Simulation summary

r²SCAN+rVV10 predicts that SnClF (Pnma, No. 62) has an occupation n_5s per Sn atom of 1.8, a VBM-referenced center of mass of the occupied Sn 5s partial DOS of -3.59 eV, an occupation n_5p per Sn atom of 1.0, a VBM-referenced center of mass of the occupied Sn 5p partial DOS of -2.93 eV, an occupation n_3p per Cl atom of 5.4 and a VBM-referenced center of mass of the occupied Cl 3p partial DOS of -2.02 eV.
r2SCAN predicts that CaAg2Zn3 (P6/mmm, No. 191) has an occupation n_4d per Ag atom of 9.9, a normalized first moment of the occupied Ag 4d projected density of states about EF of -5.33 eV, an occupation n_3d per Zn atom of 10 and a normalized first moment of the occupied Zn 3d projected density of states about EF of -7.56 eV.
r2SCAN predicts that KYbP2O7·2H2O (P21/c, No. 14) has an occupation n_1s per H atom of 0.4, a VBM-referenced center of mass of the occupied H 1s partial DOS of -6.87 eV, an occupation n_3p per P atom of 1.1, a VBM-referenced center of mass of the occupied P 3p partial DOS of -5.11 eV, an occupation n_2p per O atom of 5.0 and a VBM-referenced center of mass of the occupied O 2p partial DOS of -2.95 eV.
r2SCAN gives Sr2ScPd3As4 (P-4m2, No. 115) an occupation n_4p per As atom of 4.0 and a normalized first moment of the occupied As 4p projected density of states about EF of -3.25 eV.
r²SCAN+rVV10 predicts that PbInSbBr6 (P-31c) has an occupation n_5s per Sb atom of 2.0, a VBM-referenced center of mass of the occupied Sb 5s partial DOS of -8.62 eV, an occupation n_5p per Sb atom of 2.1, an occupation n_4p per Br atom of 5.3 and a VBM-referenced center of mass of the occupied Br 4p partial DOS of -3.04 eV.
r2SCAN predicts that Y2Ni4RuGa3 (P-4m2, No. 115) has an occupation n_4d per Y atom of 2.1, a normalized first moment of the occupied Y 4d projected density of states about EF of -2.64 eV, an occupation n_3d per Ni atom of 8.8, a normalized first moment of the occupied Ni 3d projected density of states about EF of -2.14 eV, an occupation n_4d per Ru atom of 7.5 and a normalized first moment of the occupied Ru 4d projected density of states about EF of -2.62 eV.
r2SCAN predicts that IrIn2Sn (Cmcm, No. 63) has an occupation n_5s per Sn atom of 1.5, a normalized first moment of the occupied Sn 5s projected density of states about EF of -7.17 eV, an occupation n_5p per Sn atom of 2.2 and a normalized first moment of the occupied Sn 5p projected density of states about EF of -3.84 eV.
r²SCAN+rVV10 gives Ga2Te3 (Cm, No. 8) an occupation n_4s per Ga atom of 1.2, a normalized first moment of the occupied Ga 4s projected density of states about EF of -6.99 eV, an occupation n_4p per Ga atom of 1.9, an occupation n_5s per Te atom of 1.7, a normalized first moment of the occupied Te 5s projected density of states about EF of -11.16 eV and an occupation n_5p per Te atom of 4.2.
r2SCAN gives Y5Ru4Zn (P4/mmm, No. 123) an occupation n_4d per Y atom of 2.1, a normalized first moment of the occupied Y 4d projected density of states about EF of -1.81 eV, an occupation n_4d per Ru atom of 7.5, a normalized first moment of the occupied Ru 4d projected density of states about EF of -1.52 eV, an occupation n_3d per Zn atom of 9.9 and a normalized first moment of the occupied Zn 3d projected density of states about EF of -7.32 eV.
r2SCAN predicts that ErRh2B2C (I4/mmm, No. 139) has an occupation n_5d per Er atom of 1.7, a normalized first moment of the occupied Er 5d projected density of states about EF of -3.35 eV, an occupation n_4d per Rh atom of 8.2, a normalized first moment of the occupied Rh 4d projected density of states about EF of -2.75 eV, an occupation n_2p per B atom of 2.4 and a normalized first moment of the occupied B 2p projected density of states about EF of -4.65 eV.
r²SCAN+rVV10 predicts that K3FeS3 (P21/c, No. 14) has an occupation n_3p per K atom of 6.0, a VBM-referenced center of mass of the occupied K 3p partial DOS of -13.32 eV, an occupation n_3d per Fe atom of 6.3, a VBM-referenced center of mass of the occupied Fe 3d partial DOS of -3.51 eV, an occupation n_3p per S atom of 5.1 and a VBM-referenced center of mass of the occupied S 3p partial DOS of -1.61 eV.
r2SCAN gives MnPt3Ga (C2/c, No. 15) an occupation n_4p per Ga atom of 2.4 and a normalized first moment of the occupied Ga 4p projected density of states about EF of -4.62 eV.
r2SCAN gives Pd2Zn2In (P4/mbm) an occupation n_5p per In atom of 2.6 and a normalized first moment of the occupied In 5p projected density of states about EF of -3.75 eV.
r²SCAN+U predicts that ZnMnSn2O6 (R3, No. 146) has an occupation n_3d per Zn atom of 9.9, a VBM-referenced center of mass of the occupied Zn 3d partial DOS of -5.26 eV, an occupation n_3d per Mn atom of 5.2, a VBM-referenced center of mass of the occupied Mn 3d partial DOS of -2.11 eV, an occupation n_5s per Sn atom of 0.6 and a VBM-referenced center of mass of the occupied Sn 5s partial DOS of -7.38 eV.
r2SCAN gives LaGaOS2 (Pca21) an occupation n_5d per La atom of 1.3, a VBM-referenced center of mass of the occupied La 5d partial DOS of -2.30 eV, an occupation n_4f per La atom of 0.2, a VBM-referenced center of mass of the occupied La 4f partial DOS of -1.44 eV, an occupation n_4s per Ga atom of 1.0 and a VBM-referenced center of mass of the occupied Ga 4s partial DOS of -7.66 eV.
r2SCAN gives YGaTeO6 (P-31c, No. 163) an occupation n_5s per Te atom of 0.7, a VBM-referenced center of mass of the occupied Te 5s partial DOS of -8.82 eV, an occupation n_5p per Te atom of 1.2, a VBM-referenced center of mass of the occupied Te 5p partial DOS of -4.87 eV, an occupation n_2p per O atom of 5.0 and a VBM-referenced center of mass of the occupied O 2p partial DOS of -2.02 eV.
r2SCAN gives LaNiCu2 (P-1, No. 2) an occupation n_5d per La atom of 2.6, a normalized first moment of the occupied La 5d projected density of states about EF of -2.62 eV, an occupation n_4f per La atom of 0.2, a normalized first moment of the occupied La 4f projected density of states about EF of -2.00 eV, an occupation n_3d per Ni atom of 8.9 and a normalized first moment of the occupied Ni 3d projected density of states about EF of -1.79 eV.
r2SCAN gives Ba2Zn6Si3 (P-62m, No. 189) an occupation n_5p per Ba atom of 6.0, a normalized first moment of the occupied Ba 5p projected density of states about EF of -13.50 eV, an occupation n_3d per Zn atom of 10, a normalized first moment of the occupied Zn 3d projected density of states about EF of -7.53 eV, an occupation n_3p per Si atom of 4.1 and a normalized first moment of the occupied Si 3p projected density of states about EF of -2.61 eV.
r2SCAN gives Nb4ZnInC2 (P-6m2) an occupation n_5p per In atom of 2.2, a normalized first moment of the occupied In 5p projected density of states about EF of -3.38 eV, an occupation n_2p per C atom of 3.1 and a normalized first moment of the occupied C 2p projected density of states about EF of -4.71 eV.
r2SCAN gives Ba5In2Sb (I4/mcm, No. 140) an occupation n_5s per Sb atom of 1.8, a normalized first moment of the occupied Sb 5s projected density of states about EF of -8.69 eV, an occupation n_5p per Sb atom of 4.9 and a normalized first moment of the occupied Sb 5p projected density of states about EF of -1.95 eV.
r2SCAN predicts that Y2NiIrAl (Imm2, No. 44) has an occupation n_4d per Y atom of 2.1, a normalized first moment of the occupied Y 4d projected density of states about EF of -2.48 eV, an occupation n_3d per Ni atom of 8.9, a normalized first moment of the occupied Ni 3d projected density of states about EF of -1.94 eV, an occupation n_5d per Ir atom of 8.1 and a normalized first moment of the occupied Ir 5d projected density of states about EF of -2.86 eV.
r2SCAN predicts that Pt6AgSb (Fm-3m, No. 225) has an occupation n_5p per Sb atom of 2.9 and a normalized first moment of the occupied Sb 5p projected density of states about EF of -6.10 eV.
r2SCAN predicts that Y2ScAl2 (P4/mbm, No. 127) has an occupation n_4d per Y atom of 2.1, a normalized first moment of the occupied Y 4d projected density of states about EF of -1.18 eV, an occupation n_3d per Sc atom of 1.5, a normalized first moment of the occupied Sc 3d projected density of states about EF of -0.85 eV, an occupation n_3p per Al atom of 2.6 and a normalized first moment of the occupied Al 3p projected density of states about EF of -1.44 eV.
r2SCAN predicts that LaMg4Ir2 (P42/mnm, No. 136) has an occupation n_5d per La atom of 2.4, a normalized first moment of the occupied La 5d projected density of states about EF of -2.49 eV, an occupation n_4f per La atom of 0.2, a normalized first moment of the occupied La 4f projected density of states about EF of -1.65 eV, an occupation n_5d per Ir atom of 8.6 and a normalized first moment of the occupied Ir 5d projected density of states about EF of -2.14 eV.